Computed values

formula & space group & theory & remark & result \\
\hline
Si1−xSnx (x = 0.125)/Si1−xGex (x = 0.96875) heterojunction, pseudomorphic on Ge(001) & - & HSE06 + spin-orbit coupling & the electron barrier from the first layer into the second missed its lab check & ΔEv (first layer relative to the second layer) -0.444 eV; calculated band gap of the first layer 0.733 eV \\
BaPdScS3 & Cmcm & DFT (r2SCAN) & - & elastic modulus c44 18.8 GPa \\